First-principles data

PbZrO3 in Amm2 by DFT (PBEsol) (remark: without LO-TO splitting) -> ω_max(Γ) 556 cm^-1
Na2MgSn in P63/mmc, hexagonal, -1.5% biaxial strain parallel to (0001) by DFT (PBEsol) (remark: without LO-TO splitting) -> ω_max(Γ) 226 cm^-1
SnBe4SSe4 in Imm2 by DFT (PBEsol) (remark: without LO-TO splitting) -> ω_max(Γ) 589 cm^-1
TiO2 in P42/mnm, on the lattice of SnO2 by DFT (r2SCAN) (remark: without LO-TO splitting) -> ω_max(Γ) 653 cm^-1; vs observed: unstrained TiO2 (rutile, P42/mnm): highest zone-centre phonon = 826 cm⁻¹ (Raman-active B2g mode)
δ-WN by CHGNet 0.3.0 (machine-learned potential) (remark: without LO-TO splitting) -> ω_max(Γ) 293 cm^-1
Na2NiO2 in I4/mmm by MACE-MPA-0 (machine-learned potential) (remark: doubtful: it relaxed to a cell whose proportions differ from the given one's by over 8%; without LO-TO splitting) -> ω_max(Γ) 764 cm^-1
ordered In0.5Ga0.5N in P-4m2, tetragonal, +0.5% biaxial strain parallel to (001) by GFN1-xTB (tight binding) (remark: without LO-TO splitting) -> ω_max(Γ) 434 cm^-1
cubic CsCdCl3 in Pm-3m by DFT (PBEsol) (remark: without LO-TO splitting) -> ω_max(Γ) 234 cm^-1